1. gaseous InMe2(nPr), name: dimethyl(propyl)indium: binary-encounter-Bethe (BEB) theory on Hartree-Fock orbitals with an ωB97M-V threshold (remark: not checked against measurements) ionization rate constant Kiz for Maxwellian electrons at Te = 2 eV 5.4e-16 m³/s, ionization rate constant Kiz for Maxwellian electrons at Te = 3 eV 4e-15 m³/s, ionization rate constant Kiz for Maxwellian electrons at Te = 5 eV 2.5e-14 m³/s, ionization rate constant Kiz for Maxwellian electrons at Te = 10 eV 1.3e-13 m³/s
2. C (Fd-3m), substitutional Zr: r²SCAN Bader charge on Zr for defect charge state q = +1 1.85 e, Bader charge on Zr for defect charge state q = 0 1.77 e, Bader charge on Zr for defect charge state q = -1 1.54 e
3. Y,Ti-codoped m-ZrO2 (P21/c), 6.25% Y and 3.12% Ti per cation site, compensating V_O on 1.56% of O sites, fully relaxed, single Zr29Y2TiO63 SQS: HSE06 on r2SCAN+rVV10 geometries (remark: not checked against measurements) calculated energy gap (counting any defect levels) 4.37 eV
4. amorphous InGaZnO4 (cooled at 270 K/ps), Ga atom (bonded to 4 O; 3.61 Å from the defect) at interstitial H (charge -1; as H on metal; nearest metals Ga at 1.7 Å, In at 2.3 Å, Ga at 2.5 Å, Ga at 2.6 Å and Zn at 3.1 Å): r²SCAN (remark: not checked against measurements; a learned potential made the glass; usually not the lowest form at this charge; without the cell's charged background, about 0.2 eV higher per unit of positive charge; with the core hole its sign may differ) initial-state ΔBE(Ga 1s) vs. the Ga mean in the defect-free film -0.26 eV, ΔEB(Ga 1s, initial state) with respect to the same site in the defect-free cell -0.09 eV
5. gaseous ZnMe(OMe), name: methoxo(methyl)zinc: ωB97X-D3(BJ) net Hirshfeld charge on the Zn atom 0.56 e, Hirshfeld charge on the CH₃ ligand -0.20 e, q_Hirshfeld(OMe) -0.36 e
6. hydrogenated amorphous silicon carbonitride (SiCN:H) with 21% H (modelled as Si46N32C26H28), one Kr atom, at one cell's lowest site, centred 2.22 Å from the nearest atom of the undisturbed glass, closest contact Kr to H 2.28 Å: PBE0-D3(BJ) on r2SCAN+rVV10 geometries (remark: not checked against measurements; the glass is a bond-switching model) E(host + dissolved gas) − E(host) − E(free gas) 0.26 eV
7. c-Si, monovacancy, charge +1, spin 1/2, about D2d symmetry, nucleus: Si with 3 Si at 2.34 to 2.40 Å, with the most spin, mean of 4 alike: PBEsol on HSE06 geometries (remark: the ground state is unsure; may not be the lowest state of this charge; not fully relaxed; not the lowest state that a search found; the isotropic part lacks core polarization) isotropic hyperfine constant a(²⁹Si) -93.7 MHz, anisotropic ²⁹Si hyperfine constant b (A∥ = a + 2b) -13.0 MHz
8. adsorbate-free Co(0001), Cl atom (bonded to 3 Co of the surface; one of 2 alike) of reacted AlCl3 (split into AlCl (on Co) and 2 × Cl (on Co)), surface coverage 1.19 nm⁻²: r2SCAN on r2SCAN+rVV10 geometries (remark: other products may be lower) ground-state q_Bader(Cl) -0.55 e, net Bader charge of the core-ionized chlorine atom, core-hole charge included -0.04 e, change in adsorbate Bader electron population from the ground state to the core-hole state (overestimates electron transfer) 0.56
9. clean TiN(100), reaction Ru(tmm)(CO)3 → Ru(tmm)(CO)2* + CO* (Ru(tmm)(CO)3 = tricarbonyl(trimethylenemethane)ruthenium) at a full inhibitor layer of butanal (bound by butanal → C4H7O* + ½ H2; 5.6 per nm²), 1.78 nm² surface unit cell, gas-phase pressure of 10 Pa: transition-state theory on r2SCAN+rVV10 (remark: not checked against measurements; a higher saddle may lie on the way; from a constrained structure, not a true saddle; the inhibitors move aside, over an unknown barrier; with estimated vibrations) log10 of the reverse rate constant in s⁻¹ at 250 °C 1.3
10. zinc-blende Ge0.5Si0.5 (F-43m), F interstitial defect, modeled as ordered, q = -1 defects at 1E20/cm³, 300 K, single-mode relaxation-time approximation, no phonon scattering by electrons or holes: r2SCAN + T-matrix and Boltzmann transport (remark: this method missed its lab check on dopants that give free carriers; the real, disordered material conducts heat much less well) frequency below which phonons contribute 50% of κL 1.8 THz, phonon MFP at 50% thermal conductivity accumulation 890 nm
11. Sn-doped GaN (P63mc, 2.78% of Ga sites substituted, 1.2×10²¹ cm⁻³), non-SOC calculation, ordered array of neutral impurities, host at its undoped r2SCAN lattice constants: LAK on r2SCAN geometries (remark: not checked against measurements) Fermi level position above the conduction band edge of the undoped host in the rigid-band approximation (RBA) at the same electron count 1.299 eV, Fermi-level density of states N(EF) for the same number of electrons in rigid host bands 2e+21 per eV per cm³
12. one zinc atom on a suspended hexagonal BN single layer with one boron monovacancy: HSE06+rVV10 on r2SCAN+rVV10 geometries (remark: the same calculation in r2SCAN+rVV10 missed its lab check) E_bind at the most favourable binding site, free-atom reference, positive when bound 4.79 eV, penetration transition-state energy vs. free atom -4.14 eV, energy of the most strongly bound site measured from the adatom state on the pristine sheet -4.65 eV, energy of the penetration transition state referenced to the adatom on the pristine sheet -4.00 eV
13. Be–Ni pair (neutral atoms, isolated), lowest electronic state found, head-on collision, vs. center-of-mass energy: scalar-relativistic r2SCAN (remark: not checked against measurements) minimum interatomic separation R_min in a collision at 1 eV 1.342 Å, minimum interatomic separation R_min in a collision at 3 eV 1.240 Å, minimum interatomic separation R_min in a collision at 10 eV 1.059 Å, minimum interatomic separation R_min in a collision at 30 eV 0.863 Å, minimum interatomic separation R_min in a collision at 100 eV 0.653 Å, minimum interatomic separation R_min in a collision at 300 eV 0.4658 Å
14. gaseous BH(NMe2), name: (dimethylamido)hydridoboron: binary-encounter-Bethe (BEB) theory on Hartree-Fock orbitals with an ωB97M-V threshold (remark: not checked against measurements) ionization rate constant Kiz for Maxwellian electrons at Te = 2 eV 4.9e-16 m³/s, ionization rate constant Kiz for Maxwellian electrons at Te = 3 eV 2.8e-15 m³/s, ionization rate constant Kiz for Maxwellian electrons at Te = 5 eV 1.5e-14 m³/s, ionization rate constant Kiz for Maxwellian electrons at Te = 10 eV 7e-14 m³/s
15. alpha-Al2O3, Al-site C adjacent to the Al vacancy, charge +2, spin 2, about C1 symmetry, nucleus: O with 4 Al at 1.87 to 2.00 Å, 4.9 Å from the atom with the most spin: DD-PBE0 on HSE06 geometries (remark: the ground state is unsure) isotropic ¹⁷O HFCC -8.00 MHz, ¹⁷O anisotropic hfi parameter (A∥ − a)/2 -5.83 MHz, ¹⁷O quadrupole coupling constant 3.15 MHz, integrated spin magnetization in the atom's Voronoi volume 0.132 electrons
16. VSi2 (P6222), oxygen atoms inserted at random interstitial positions, 3.2 for every 100 atomic sites of the perfect crystal: GGA-PBEsol (remark: the interstitials may not be on their most stable site) root mean square deviation (RMSD) of atomic positions from the lattice sites 0.09 Å, largest principal strain against the perfect crystal at equal volume (in any cell, uncertain by up to 2 points) 0.5 %, mean coordination number (CN) of an interstitial with Si atoms 2, mean coordination number (CN) of an interstitial with V atoms 2